First-principles data

We ran r2SCAN+rVV10 on B2TeS2 (P-1) and found that its E<sub>form</sub> is -0.36 eV atom⁻¹.
We ran r²SCAN on the barium nickel iron nitride BaNi<sub>2</sub>Fe<sub>2</sub>N<sub>4</sub> (P2<sub>1</sub>/m) and found that its E<sub>form</sub> is -0.25 eV atom⁻¹.
When the zirconium molybdenum nitride ZrMoN<sub>2</sub> (P6<sub>3</sub>/mmc) is calculated with r²SCAN, the E<sub>form</sub> is -0.94 eV atom⁻¹.
We ran r²SCAN on Cu6Sn (P-3) and found that its E<sub>form</sub> is 0.04 eV atom⁻¹.
When the Zr-Fe-Pd compound Zr<sub>2</sub>FePd (Fm-3m) is calculated with r²SCAN, the E<sub>form</sub> is -0.28 eV atom⁻¹.
When Li2Al3AsS4 (I-4m2) is calculated with r²SCAN, the E<sub>form</sub> is -1.26 eV atom⁻¹.
We ran r2SCAN+rVV10 on Hg1 Rb2 Sn1 Te4 (I4̄2m) and found that its E<sub>form</sub> is -0.70 eV atom⁻¹.
When Ba<sub>2</sub>Sb<sub>2</sub>Te<sub>5</sub> (Pnma) is calculated with r²SCAN, the E<sub>form</sub> is -0.96 eV atom⁻¹.
We ran r2SCAN+rVV10 on YMoSbO<sub>7</sub> (P2<sub>1</sub>/c) and found that its E<sub>form</sub> is -2.44 eV atom⁻¹.
When Ag3 Hf1 O5 Rh1 (Pc) is calculated with r2SCAN+rVV10, the E<sub>form</sub> is -1.46 eV atom⁻¹.
We ran r2SCAN+rVV10 on Tm<sub>2</sub>GeTe<sub>4</sub> (Pc) and found that its E<sub>form</sub> is -1.17 eV atom⁻¹.
We ran r2SCAN+rVV10 on the lithium chromium niobium sulfide Li<sub>2</sub>CrNb<sub>2</sub>S<sub>6</sub> (P-3m1) and found that its E<sub>form</sub> is -1.36 eV atom⁻¹.
When the La-Mn-Au compound LaMn<sub>2</sub>Au<sub>4</sub> (I4/mmm) is calculated with r²SCAN, the E<sub>form</sub> is -0.61 eV atom⁻¹.
We ran r²SCAN on ScMo(BO3)2 (R-3) and found that its E<sub>form</sub> is -2.72 eV atom⁻¹.
We ran rev-vdW-DF2 on PoTeSe (Cmc21) and found that its E<sub>form</sub> is 0.04 eV atom⁻¹.
We ran r²SCAN on the strontium calcium scandium oxide SrCaSc<sub>2</sub>O<sub>5</sub> (P2<sub>1</sub>/m) and found that its E<sub>form</sub> is -3.51 eV atom⁻¹.